DFT results

Compound  Symmetry  System  Theory  Result  experimental value
tetragonal NaSb  P4/mmm, no. 123  -  r2SCAN meta-GGA  calculated density 4.68 g/cm3; formation energy ΔE_cp relative to the most competing phases 45 meV per atom; cohesive energy (E_coh) 2.22 eV atom⁻¹; electronic density of states at the Fermi level N(E_F) 0.29 per eV per atom  NaSb (P21/c): density 4.03 g/cm³ (X-ray)
perovskite YGaO₃  Pnma, no. 62  temperature: 300  r2SCAN meta-GGA  phonon thermal conductivity κ_ph in the direction where it is highest, from the Boltzmann equation with r2SCAN at 300 K 7.45 W m-1 K-1; lowest directional κ_L at 300 K (r2SCAN, phonon BTE) 6.65 W m-1 K-1; κ_L anisotropy (max/min) at 300 K from the r²SCAN phonon BTE 1.12; isotopically pure average lattice thermal conductivity at 300 K (r2SCAN, BTE) 7.16 W m-1 K-1; average frequency-normalised phonon linewidth at 300 K (Boltzmann transport, r2SCAN) 2.3 %; relative coherence contribution to the lattice thermal conductivity at 300 K (BTE, r2SCAN) 9 %  -
tetragonal LiSc₄Se₅  I4/m, no. 87  -  r2SCAN+rVV10  width of the transparency window above the lowest plasmon 0.00 eV; width of the spectral range with hyperbolic behavior 0.00 eV; CIELAB chroma C*_ab 31; L* 35; CIE a* 24; b* -20  -
tetragonal BaLa₂S₄  I4̄2d, no. 122  -  r2SCAN, of the electrons alone, at long wavelengths  index of refraction 2.551; Δn 0.024  -
YThSbTe  P4/mmm  -  r2SCAN meta-GGA  total magnetic moment per atom 0.00 μB per atom  -
monoclinic BaSbS₃  P2₁/c, no. 14  -  r2SCAN meta-GGA  theoretical Kane parameter E_p for the transition across the lowest direct bandgap 0.24 eV  -
monoclinic rubidium dichromate  C2/c, no. 15  -  the Bethe-Salpeter equation (on r2SCAN's bands)  BSE binding energy of the lowest singlet exciton 3.045 eV; E(first bright exciton) − E(S_1) 706 meV; energy of the first non-dark singlet exciton relative to the lowest singlet 0.000 meV; total oscillator strength of the first bright excitonic transition 0.21 per nm³; oscillator strength of the first bright exciton along its strongest polarization direction 0.6 per nm³; E(S_1) − E(T_1) 441.2 meV  -
Na2Ca3AgSb3  Amm2  -  HSE06 hybrid DFT  cell volume per atom 27.6 Å³ per atom  -
monoclinic BiBeHBO₄(OH)  Cc, no. 9  -  HSE06 hybrid DFT  theoretical electronic band gap 5.40 eV  -
rhombohedral LuScS₃  R3c, no. 161  -  r2SCAN+rVV10  cell volume per atom 22.1 Å³ per atom  -
Dion–Jacobson phase CsSr₂Nb₃O₁₀  -  -  r2SCAN meta-GGA  minimum direct band gap in r2SCAN (starting point of the model) 2.36 eV  -
Ba3Sc2H2O5  I4/mmm  -  DD-r2SCANH with spin-orbit coupling  lowest direct band-to-band transition energy minus band gap in DD-r2SCANH 0.14 eV  -
Ni2HfSb  P63/mmc  -  r2SCAN meta-GGA  electrical resistivity due to phonon scattering at 300 K along the least resistive direction 37.09 μΩ-cm  -
tetragonal LiAu₄  I4/m, no. 87  -  r2SCAN meta-GGA  formation enthalpy -0.28 eV atom⁻¹  -
Ge2SiC3  Cmc21  gap: HSE06, wavelength: 589, thickness: 500  r2SCAN with independent particles and HSE06's gap, at 589 nm  sub-direct-gap refractive index n(589 nm) 2.71; birefringence at 589 nm (if below the direct band gap) 0.048  -
orthorhombic K₃NbSe₄  Pnma, no. 62  -  r2SCAN+rVV10 with independent particles and HSE06's gap  high-frequency dielectric constant ε_∞ in the independent-particle approximation 4.93; polarization-dependent absorption edge shift 0.09 eV; absorption coefficient at 589 nm 0.00 per μm  -